Simulation summary

WTiO4 (Cm), Nb substituting for W (site 1 of 2), 25% Nb / r²SCAN (remark: doubtful: the cell isn't fully relaxed) / electronic density of states near the Fermi level (within about 0.4 eV) 0.211 states/eV per atom
ordered WSe1.25Te0.75 (Pm, monoclinic), neutral W-on-Te antisite defect (W_Te) (site 2 of 3), supercell size: 24 atoms, reference: pure elements / PET-MAD-S 1.6 (machine-learned potential) (remark: doubtful: it includes the strain energy of another functional's geometry) / formation energy E_f 4.25 eV
Hf2ZrS6 (C2/m) / LDA (remark: doubtful) / electron band mass 0.54 m_e
ordered Mg0.75Cd0.25O (Pm-3m, cubic), neutral Mg-on-Cd antisite defect (Mg_Cd), supercell size: 32 atoms, reference: pure elements / PET-OMat-S (machine-learned potential) / formation energy E_f -4.39 eV
alpha-SnS (Pnma, orthorhombic) / PET-MAD-S 1.6 (machine-learned potential) (remark: doubtful: it includes the strain energy of another functional's geometry) / E_f -0.50 eV/atom [experiment: formation enthalpy = -100 kJ/mol, or -0.518 eV/atom (298 K)]
GaInAsBi (R3m, rhombohedral), (11-20)-oriented surface, film thickness 4.5 Å / WC (remark: doubtful: it includes the strain energy of another functional's geometry) / surface formation energy 0.38 J m-2
ScAlO3 (R3c, rhombohedral), (11-20)-oriented surface, film thickness 10.2 Å / SevenNet-l3i5 (machine-learned potential) / surface formation energy 1.44 J m-2
Cs2Rb2Au7Sn2 (R3m, rhombohedral) / PBEsol / V/N 30.2 Å³ per atom